RPBE on rescaled rev-vdW-DF2 geometries predicts that Pd in place of one Si atom 0.4 Å below the Sc-terminated ScSi(010) surface (axes c < a < b) (remark: the same calculation in rev-vdW-DF2 missed its lab check on pure metals; reference state: run without spin, though it may be magnetic) has an energy change on moving the impurity to this site from an equivalent site 5.4 Å below the surface of -0.19 eV.
r2SCAN+rVV10 on r2SCAN geometries gives cleavage through a sheet of Si on Ru sites in the (110) plane of RuAl in Pm-3m (Si at 1.99 atoms per nm² = 1 per 4 primitive cells of the plane, no net charge, fracture between atomic planes spaced 2.11 Å, Ru+Al-terminated on both sides) (remark: not checked against measurements; r2SCAN probably overstates the clean faces' magnetism) a segregation energy per Si atom from the bulk to the relaxed fracture surface (negative for an embrittler) of -1.45 eV, a relative shift of the relaxed separation work from the pure-crystal value of -8.5 % and an ideal work of separation to form two relaxed surfaces of 4.97 J m-2.
harmonic transition-state theory on r2SCAN+rVV10//rev-vdW-DF2 predicts that the reaction CH3CH2I* → CH2CH2I* + H* on Co(0001) (remark: the same calculation in rev-vdW-DF2 missed its lab check on barriers; the path may rise further; only an estimate, as no saddle converged; a reactant or product has no intact minimum; further bonds break past the saddle) has a log10 of the forward rate constant in s⁻¹ at 200 °C of 9.5, a log10 of the forward rate constant in s⁻¹ at 300 °C of 9.9, a log10 of the forward rate constant in s⁻¹ at 400 °C of 10.3 and a common logarithm of the reaction probability per molecule striking the surface from the gas at 300 °C of 0.0.
HISS gives the •Ge≡Ge3 defect near the GeO2/Ge(001) interface (0.9 Å into the Ge from interface 1, total charge 0, reaction: Ge-H + HCl → Ge-Cl + H2) (remark: one path at one site in one model; not checked against measurements) a reactant-state energy measured from the neutral passivated site and a gas-phase HCl molecule at infinite separation of 0.40 eV, a relative energy of the transition structure (zero: neutral passivated defect alone + gaseous HCl) of 2.29 eV, a final-state energy EFS measured from the neutral passivated site and gas-phase HCl at infinite separation of 1.01 eV and a reaction energy from isolated reactants to isolated products of 0.28 eV.
r2SCAN gives an O vacancy defect near the polar-face SiO2/4H-SiC interface, model no. 3 (depth 3.8 Å in a-SiO2 from interface 1, on Si-face 4H-SiC (0001), site with 2 Si bonds) (remark: one site in one model; shallow levels aren't counted; includes a wider rearrangement of the stack; its rebonding leaves an atom further out short of a bond) a lowest-formation-energy charge state with the Fermi level at the valence band edge of 4H-SiC of 2 e and a q at EF = E_CBM (4H-SiC) of 0.00 e.
r2SCAN predicts that silver diffusing by the vacancy mechanism in Mo2C in Pbcn (Mo-site substitution plus Mo vacancy, a < c < b cell convention) has a net Bader charge of the Ag atom in the transition state of 0.04 e, an Ag magnetic moment at the saddle point of 0 Bohr magnetons, a V_rel (saddle point) of -5.1 Å3, a shortest Ag-C interatomic distance at the saddle point of 2.23 Å and a shortest Ag-Mo interatomic distance at the saddle point of 2.85 Å.
TASK gives a V_O complex with 2 N replacing 2 neighboring O, near the a-HfO2/a-In2O3 interface (1.3 Å deep in a-In2O3, measured from interface 1) (remark: one site in one model; one charge is only metastable; the defect moves or rebonds away from this site; a nearby site is lower; a lower state of another sort isn't counted; an unsure charge correction; the same calculation in HSE06 missed its lab check) a (+5/+4) charge transition level above the VBM of amorphous In2O3 of 3.21 eV.
harmonic transition-state theory on r2SCAN+rVV10//rev-vdW-DF2 gives the reaction MoF6* → MoF5* + F* on Si-terminated tetragonal MoSi2(112) precovered with 6.5 CH3 per nm² (1.24 nm² cell) (remark: the same calculation in rev-vdW-DF2 missed its lab check on clean surfaces' barriers; the surface itself rearranges; the layer rearranges into a higher form than its reference, and a lower one may exist; the layer has a lower arrangement that the search missed; the saddle has no imaginary mode on a rigid slab; may include a further rebuilding of the surface; the saddle is mainly another motion than the bond's breaking; may be too fast, as any rise to the separated fragments isn't counted) a log10 of the forward rate constant in s⁻¹ at 200 °C of 6.6, a log10 of the forward rate constant in s⁻¹ at 300 °C of 7.6 and a log10 of the forward rate constant in s⁻¹ at 400 °C of 8.3.
rev-vdW-DF2 gives the reaction Ru(CH2CHCHCH2)(PhEt)* → Ru(cyclo[C(CHCH3)CHCHCHCHCH])(CH2CHCHCH2)* + H* on Ru(0001) precovered with 7.5 O per nm² (1.59 nm² cell, PhEt: ethylbenzene) (remark: this method missed its lab check on clean surfaces' barriers; an adsorbate's ring lies on the surface, and has nearly left its metal; an adsorbed state may be short-lived) an ETS − EIS, with the adsorbed reactant as initial state of 0.33 eV.
harmonic transition-state theory on RPBE//rev-vdW-DF2 gives the reaction Ni(CH2CHCH2)2* + H* → Ni(CH2CHCH2)* + CH3CHCH2* on Al/Ni-terminated NiAl(110) precovered with 10.7 H per nm² (0.94 nm² cell) (remark: the layer rearranges into a higher form than its reference, and a lower one may exist; may be too fast, as any rise to the separated fragments isn't counted) a log₁₀(k1/s⁻¹), forward step, per site with θ = 1 for each adsorbed reactant, T = 200 °C of 4.9, a log₁₀(k1/s⁻¹), forward step, per site with θ = 1 for each adsorbed reactant, T = 300 °C of 6.5 and a log₁₀(k1/s⁻¹), forward step, per site with θ = 1 for each adsorbed reactant, T = 400 °C of 7.6.
r2SCAN on HSE06 geometries predicts that W on Hf's site next to Y on Hf's site in monoclinic HfO2 in P21/c (charge -1, spin 1, about C1 symmetry, nucleus: Hf with 7 O at 2.05 to 2.25 Å, 3.41 Å from the atom with the most spin) (remark: hardly checked against measurements for such a metal; the isotropic part lacks core polarization) has an A_iso(¹⁷⁷Hf) of 7.81 MHz and a ¹⁷⁷Hf anisotropic hyperfine parameter b (A∥ = a + 2b) of -0.23 MHz.
HISS predicts that an oxygen vacancy in theta-Al2O3 (oxygen site having 3 aluminum neighbours, mean distance 1.79 Å, excess of spin-up over spin-down worth 0 μB at charge 0 and 1 μB at charge -1) (remark: such values missed their lab check) has a vertical photoionization energy for electron emission from charge state -1 of 1.85 eV and a classical (Franck-Condon) emission energy for radiative hole capture at charge -1 of 5.99 eV.
r2SCAN+rVV10 gives interstitial B inside the layer in free-standing monolayer InSe (remark: the same atoms are lower as another defect; not checked against measurements) a charge-neutral formation energy, α-B reference of 3.80 eV.
HSE06 on r2SCAN geometries gives an O atom (bonded to 1 In, 1 Ga and 2 Zn; 2.70 Å from the defect) at an O vacancy holding one H (charge -1; as H on metal; the missing O was bonded to 3 In and 1 Zn; nearest metals Zn at 2.1 Å, In at 2.3 Å, In at 2.5 Å, In at 2.5 Å and In at 2.8 Å) in reduced-density amorphous InGaZnO4 (ρ = 5.53 g cm⁻³) (remark: such values missed their lab check; a learned potential made the glass; it may ionize in a larger cell; metals trap two of the electrons, and in HSE06 such forms are almost never as stable as charge +1) a NQCC C_Q for ¹⁷O of 2.35 MHz.
r2SCAN+rVV10 predicts that a near-interface Si-O bond in HfO2/SiO2 on Si(110) (1.0 Å into the amorphous SiO2 from interface 1, the upper (110) face of Si against SiO2, total charge 0, reaction: among the atoms of Si-O + H2, a step that breaks H-H and forms O-H and Si-H) (remark: one path at one site in one model; a more direct path may be much lower; may include a change elsewhere in the stack; not checked against measurements) has a barrier height for the reverse reaction of 0.38 eV.
ωB97M-V//r2SCAN+rVV10 gives the reaction PH3(g) → PH2* + H* (dissociative adsorption; PH2 goes to the Ga atom and H to the N atom) at two top atoms that face each other across a trough (bare Ga and bare N) on clean GaN(10-10) (1.32 nm² cell) (remark: not checked against measurements) an E_ads before reaction (negative = bound) of -0.99 eV and a reaction energy ΔE, separated reactants → product of -1.89 eV.
ωB97M-V/SMD//B3LYP-D4 predicts that the first intermediate in the aqueous cleavage of the Si-P bond of SiF3-PH2 (a cluster model of phosphorus-doped silicon) by HF2⁻ (3 further explicit waters, etchant at 1 mol/L, associative path; at this point: adduct) has a Si–P(leaving group) Wiberg bond index of 0.90, an IAO partial charge of the central Si of 1.78 e and an IAO atomic charge on the departing P atom of -0.22 e.
r2SCAN with HSE06 band edges predicts that Co on In's site in InAl3P4 in P-43m (an ordered alloy, with the pure elements as reservoirs) (remark: not checked against measurements) has a defect formation enthalpy with the Fermi energy at midgap of 1.26 eV and an energetically most favorable charge state, Fermi level halfway between VBM and CBM of -1 e.
DD-PBE0 on HSE06 geometries predicts that substitutional platinum on the zirconium site in monoclinic ZrO2 in P21/c (charge +1, spin 1/2, about C1 symmetry, nucleus: O with 3 Zr at 2.05 to 2.19 Å, 2.79 Å from the atom with the most spin) has a ¹⁷O isotropic hyperfine coupling constant of -4.54 MHz, an axial component of the ¹⁷O hyperfine tensor, (A∥ − A_iso)/2 of -4.87 MHz, an e²qQ/h for ¹⁷O of 0.94 MHz and an integrated spin magnetization in the atom's Voronoi volume of 0.027 electrons.
rev-vdW-DF2 on r2SCAN+rVV10 geometries predicts that the reaction Al-O + H2 → Al-H + H-O of one molecule with one Al-O bond in a-HfAl2O5 (one scissile bond of 1.8 Å selected for a low-lying transition state, with 4 O around the target Al and 3 Al around the leaving O, whose other bonds are at 120° and 131° to it) (remark: barely checked against measurements; a learned potential made the glass; other bonds change too; probably about 0.2 eV too low, to judge by coupled cluster on molecules; the search is unsure in glasses with a metal; includes a lasting rearrangement of the glass) has a transition state energy ETS (referenced to the free gas and pristine glass) of 0.97 eV.
PBEsol on rescaled r2SCAN geometries predicts that a free-standing 1.06 nm diameter [0001] nanowire of Ni2Al3 in P-3m1 (modeled as a periodic Al19Ni13 cell of 32 atoms) (remark: this method missed its lab check on elements' work functions) has a work function Φ of 4.57 eV.
transition-state theory with Eckart tunneling on r2SCAN-D4//ωB97X-D3(BJ) gives W(NH2)Cl5 + NH3 → W(NH2)2Cl4 + HCl (gas-phase protonolysis) (remark: the same calculation in ωB97M-V missed its lab check on rates) a log₁₀ of the rate coefficient in cm³ molecule⁻¹ s⁻¹ at 100 °C in the high-pressure limit of -18.2, a log₁₀ of the rate coefficient in cm³ molecule⁻¹ s⁻¹ at 200 °C in the high-pressure limit of -17.4, a log₁₀ of the rate coefficient in cm³ molecule⁻¹ s⁻¹ at 300 °C in the high-pressure limit of -16.8 and a log₁₀ of the rate coefficient in cm³ molecule⁻¹ s⁻¹ at 400 °C in the high-pressure limit of -16.4.
rev-vdW-DF2 predicts that HCl adsorbed on Rh(211) with an Cl precoverage of 5.6 nm⁻² (slab area 1.07 × 10⁻¹⁴ cm² per cell) (remark: this method missed its lab check on clean surfaces) has a binding energy to the surface (negative if bound) of -0.51 eV.
PBEsol on r2SCAN geometries gives sp²-bonded a-BN with one extra Sr atom (in the 0 charge state, mean over the most stable site of each cell) (remark: not checked against measurements; the glass is a bond-switching model; charge or spin leaves the guest in some cells; the glass settled further in some cells) a dissolution energy relative to bulk Sr of -2.45 eV and a solution energy relative to a free Sr atom of -4.26 eV.
DD-PBE0 on HSE06 geometries predicts that substitutional indium on the zinc site complexed with substitutional silver on the zinc site in B4 ZnO (charge +1, spin 1/2, about C1 symmetry, nucleus: Zn with 4 O at 1.95 to 1.99 Å, 3.05 Å from the atom with the most spin) has an integrated spin magnetization in the atom's Voronoi volume of 0.005 electrons.
RPBE//r2SCAN+rVV10 predicts that the etch step Cl2(g) → 2 Cl (each on 1 Ir) (Cl2 breaking its Cl-Cl bond) on clean (110) surface of IrO2 (periodic surface cell, 1.20 nm² in area) (remark: not checked against measurements; a structure isn't fully relaxed) has a ΔE_rxn for the same dissociation from isolated reactants to the lowest-energy product located (not necessarily the bonding shown in the equation) of -3.11 eV.
DD-r2SCAN + one-dimensional multiphonon theory with HSE06 coupling gives the hydrogen interstitial complexed with substitutional tungsten on the hafnium site in ordered Hf0.5Zr0.5O2 in Pc (M_tot = 1 μ_B at q = -2, M_tot = 0 μ_B at q = -3, metastable state at q = -2) (remark: such values missed their lab check badly, and real capture can be far faster) an electron capture cross-section σn at 300 K via direct multiphonon emission, defect charge q = -2 before capture of 6.6e-18 cm².
ωB97M-V without VV10//ωB97X-D3(BJ) gives gaseous Fe(CO)3(py) (name: tricarbonyl(pyridine)iron) an electric dipole moment of 8.42 D.
r2SCAN+rVV10 gives polar orthorhombic (Pca21) HfO2 with Ce on 12.5% of the cation sites ((111) film, 0% biaxial strain, Hf28Ce4O64 SQS cell, homogeneous polarization switching via the tetragonal phase) a transition-state volume per cation of 34.05 Å3 and a computed bandgap energy (at the transition state) of 2.5 eV.
r2SCAN gives niobium diffusing by the vacancy mechanism in HfB2 in P6/mmm (substitutional on the Hf site, paired with a Hf vacancy, chemical potentials limited by the elemental phases or spontaneous vacancy formation, competing compounds neglected) (remark: this method missed its lab check; may not be converged with the cell's size; diffusion in real samples may be far faster) a diffusion activation energy at the equilibrium vacancy concentration under Hf-rich conditions of 11.37 eV and a diffusion activation energy at the equilibrium vacancy concentration under B-rich conditions of 8.16 eV.
r2SCAN ΔSCF gives a Zn atom (neighbours O at 1.92, 1.98, 2.08 and 2.11 Å; nearest metal Zn at 2.87 Å) in a-In–Ga–Zn–O with cation ratio In:Ga:Zn = 2:3:1 (defect-free, melt-quenched sample 8) (remark: not checked against measurements; a learned potential made the glass) a Zn 2p core-level binding energy shift relative to the Zn average in the defect-free film of 0.16 eV.
r2SCAN predicts that an In atom (bonded to 4 O; 3.59 Å from the defect) at an O vacancy holding one H (charge +1; as H on metal; the missing O was bonded to 3 In; nearest metals In at 2.1 Å, In at 2.2 Å, In at 2.6 Å, Ga at 2.7 Å and Ga at 3.2 Å) in a-In–Ga–Zn–O with cation ratio In:Ga:Zn = 2:1:3 (remark: such values missed their lab check, which had only other elements; a learned potential made the glass) has a ¹¹⁵In quadrupolar coupling constant C_Q of -131 MHz and an EFG asymmetry parameter η of 0.50.